DFT results

compound  space group  case  lab value  theory  remark  result
CoAl$_{6}$  #12  -  -  PBE  -  bulk modulus 89 GPa
zirconium(IV) oxide (ZrO$_{2}$)  #29  nitrogen-on-oxygen substitution (3-fold site), N doping level: 12.5%  undoped ZrO2 (phase not stated): band gap 5.6 eV (nominal reported gap)  HSE06@PBE  doubtful  theoretical widest DOS gap near the Fermi level E$_{F}$ 2.251 eV
GeSiO$_{4}$  #113  neutral silicon on the germanium site, supercell size: 24 atoms, reference: pure elements  -  LDA  doubtful: it includes the strain energy of another functional's geometry  E$_{form}$ -2.81 eV
silver(I) nitrite (AgNO$_{2}$)  #44  -  -  vdW-DF-cx  -  theoretical widest DOS gap near the Fermi level E$_{F}$ 1.166 eV; theoretical electronic gap between occupied and empty levels 1.166 eV
MgCdZnO$_{3}$  #8  nickel-on-zinc substitution, sublattice concentration 1/6  -  PBEsol  -  theoretical electronic gap between occupied and empty levels 0.000 eV
TaNbVN$_{3}$  #174  -  -  PBEsol  -  unit cell dimension a 5.083 Å; lattice parameter c 2.808 Å
double perovskite LiBa2ReO6  Fm-3m  (110) surface, 11.4 Å film  -  HSE06@PBE  -  theoretical band gap 3.34 eV
BaMgGe  #129  -  a = 4.64, c = 7.92 Å (anti-PbFCl type), density 4.54 g/cm³ (anti-PbFCl type, directly measured density)  PBEsol  -  unit cell dimension a 4.633 Å; lattice parameter c 7.812 Å; mass density 4.640 g cm⁻³; ⟨d$_{NN}$⟩ 3.033 Å; shortest interatomic contact 2.833 Å